With r²SCAN+rVV10, we obtain for InGeSe in R-3m, No. 166 an E_f of -0.43 eV/atom.
Calculations on potassium vanadium trioxide in Pbcm, No. 57 with HSE06 yield a magnetic moment of 0.00 μ_B/atom.